Crystal & Space group & Theory & Remark & Result \\
\hline
ordered ZnTe$_{0.2}$Se$_{0.8}$ & #119 & HSE06+SOC & - & undoped conductivity over relaxation time (900 K) 4e-05 ×10¹⁸ per Ω m s \\
WSe2 & P-6m2 & r2SCAN+SOC & The undoped crystal's own electrons and holes change the coefficient by 10 μV/K or more up to 10¹⁸ per cm³ at 900 K, and the second set's often at heavier doping and lower temperature too. Those values hang on the gap, and on giving electrons and holes the same relaxation time. r2SCAN usually makes a gap too narrow. HSE06 gives these bands a gap of 1.46 eV & undoped conductivity over relaxation time (c, 600 K) 8e-05 ×10¹⁸ per Ω m s; undoped conductivity over relaxation time (c, 900 K) 0.0051 ×10¹⁸ per Ω m s \\
CsPdCl$_3$ & #72 & r2SCAN+SOC & The undoped crystal's own electrons and holes change the coefficient by 10 μV/K or more up to 10¹⁸ per cm³ at 900 K, and the second set's often at heavier doping and lower temperature too. Those values hang on the gap, and on giving electrons and holes the same relaxation time. r2SCAN usually makes a gap too narrow. HSE06 gives these bands a gap of 3.05 eV; The holes are so heavy that they may hop rather than move in bands, which the calculation assumes & undoped conductivity over relaxation time (900 K) 0.00023 ×10¹⁸ per Ω m s \\
Li$_3$P$_7$ (trilithium heptaphosphide) & #19 & r2SCAN+SOC & - & undoped conductivity over relaxation time (a, 900 K) 3.1e-05 ×10¹⁸ per Ω m s; undoped conductivity over relaxation time (b, 900 K) 1.3e-05 ×10¹⁸ per Ω m s; undoped conductivity over relaxation time (c, 900 K) 1.5e-05 ×10¹⁸ per Ω m s \\